Computed values

Na_Ru in a-Ru50Zr50 (averaged over sites) was studied in r²SCAN (remark: a learned potential made the glass), where its Bader charge of Na equals 0.69 e, its Bader volume of Na equals 7.6 Å³, its magnetic moment of Na equals 0 μB and its distance from Na to its nearest atom equals 2.78 Å.
interstitially incorporated Na in amorphous ZrB2 (seeded in the largest open-volume sites and relaxed, site-averaged) was studied in r²SCAN (remark: a learned potential made the glass), where its Bader charge of Na (at rest) equals 0.73 e, its Bader volume of Na (at rest) equals 7.1 Å³, its magnetic moment of Na (at rest) equals 0 μB and its distance from Na to its nearest atom (at rest) equals 2.39 Å.